Simulation summary

B_Si substitutional defect at the coincidence-site interface of B20-type CoSi(001) and N-terminated TiN(111), 1.15 nm² of interface per solute atom, surface cell ratio 6:15, relative rotation 0°, residual TiN strain 1.5% / -2.4%
functional: r2SCAN meta-GGA
remark: not checked against measurements; an idealized interface, with no sites tried inside the TiN; r2SCAN probably overstates its magnetism; may not be fully relaxed; the host has moments that may be an artifact; the interface was relaxed in a higher electronic state
ΔE_seg (substitutional site in bulk CoSi → TiN fracture surface, < 0 if bound): -1.35 eV